{"formula": "CH3CH(CH3)OH* dissociation to CH3CH(CH3)O* and H* on the Rh(111) surface with 1.9 preadsorbed EtCp ligands per nm²", "case": "cell cross-section 1.57 nm^2", "xc": "rev-vdW-DF2", "O–H distance in the transition state, breaking bond [angstrom]": 1.51, "imaginary frequency of the transition state (magnitude, rigid slab) [cm-1]": 595, "net charge on the adsorbate at the saddle point (Bader partitioning) [e]": -0.33, "zero-point energy correction to the forward activation energy [eV]": -0.22}